Simulation summary

Task: estimate the MACE-MPA-0 (machine-learned potential) result for AuMnSb (space group P4/nmm) (remark: not the ground state).
Answer: minimum optical phonon frequency ω_min at the Γ point (imaginary modes negative) -43.32 cm⁻¹

Q: What does MACE-MPA-0 (machine-learned potential) give for Nb11Os (space group Immm) (under 3 GPa)?
A: The minimum optical phonon frequency ω_min at the Γ point (imaginary modes negative) is 112.6 cm⁻¹.

Q: What does HSE give for Mn3Al (space group Fm-3m) (remark: not the ground state; doubtful)?
A: The minimum optical phonon frequency ω_min at the Γ point (imaginary modes negative) is 161.9 cm⁻¹.

Q: What does HSE06+D3 give for SiH3I (space group Pmn21)?
A: The minimum optical phonon frequency ω_min at the Γ point (imaginary modes negative) is 24.24 cm⁻¹.

Q: What does r²SCAN give for NaAlSnS4 (space group I-4)?
A: The minimum optical phonon frequency ω_min at the Γ point (imaginary modes negative) is 89.70 cm⁻¹.

Q: What does rVV10 give for Ti3SeS5 (space group R3) (same cell size and shape as Zr3SeS5)?
A: The minimum optical phonon frequency ω_min at the Γ point (imaginary modes negative) is -92.27 cm⁻¹.

Q: What does PET-OMat-S (machine-learned potential) give for Rb2LiBi (space group Cmcm)?
A: The minimum optical phonon frequency ω_min at the Γ point (imaginary modes negative) is 35.17 cm⁻¹.

Q: What does r²SCAN give for InAl4Sb3As2 (space group R3m)?
A: The minimum optical phonon frequency ω_min at the Γ point (imaginary modes negative) is 37.55 cm⁻¹.

Task: estimate the PET-OMat-S (machine-learned potential) result for ordered K0.5Na0.5ZnP (space group P-3m1).
Answer: minimum optical phonon frequency ω_min at the Γ point (imaginary modes negative) 58.01 cm⁻¹

Q: What does GGA-PBEsol give for Fr2MoAgCl6 (space group Fm-3m)?
A: The minimum optical phonon frequency ω_min at the Γ point (imaginary modes negative) is 40.56 cm⁻¹.

Q: What does GGA-PBEsol give for ordered Ga0.2Al0.8N (space group I-4) (under 5 GPa)?
A: The minimum optical phonon frequency ω_min at the Γ point (imaginary modes negative) is 248.4 cm⁻¹, the average κ_L at 300 K is 105.7 W/m-K, the κ_L (⊥ c, 300 K) is 108.6 W/m-K, the lattice contribution to the c-axis thermal conductivity at 300 K is 99.99 W/m-K and the orientation-averaged phonon thermal conductivity at 300 K for isotopically pure material is 109.5 W/m-K.

Q: What does GGA-PBEsol give for Tl2ZrBr5I (space group I4mm) (same cell size and shape as Cs2ZrBr5I)?
A: The minimum optical phonon frequency ω_min at the Γ point (imaginary modes negative) is -28.99 cm⁻¹.